Simulation summary

| crystal | space group | method | result |
|---|---|---|---|
| Ba2AgRuO6 (barium silver ruthenium oxide) | Pmmn, #59 | r2SCAN | distance between the nearest ruthenium and oxygen atoms 1.90 Å; distance between the nearest silver and oxygen atoms 2.18 Å; distance between the nearest barium and oxygen atoms 2.73 Å |
| AlIn2Ir2NiZr3 | Amm2, #38 | r2SCAN | per-atom electron population of the occupied Zr(4d) states 3.0; normalized first moment of the occupied Zr 4d projected density of states about EF -2.56 eV; per-atom electron population of the occupied Ni(3d) states 8.9; normalized first moment of the occupied Ni 3d projected density of states about EF -1.95 eV; per-atom electron population of the occupied Ir(5d) states 8.0; normalized first moment of the occupied Ir 5d projected density of states about EF -3.05 eV |
| HfTl2I2Br4 | C2/m, #12 | r²SCAN+rVV10 | avg. Bader vol. (Tl) 32.6 Å3; avg. Bader vol. (Hf) 12.8 Å3; avg. Bader vol. (I) 43.8 Å3; avg. Bader vol. (Br) 35.5 Å3 |
| Na2AmS3 (sodium americium sulfide) | C2/m, #12 | r2SCAN | Am spin moment magnitude (with SOC) 5.23 Bohr magnetons; S spin moment magnitude (with SOC) 0.20 Bohr magnetons; net μ_spin (SOC) 4.86 μB per formula unit |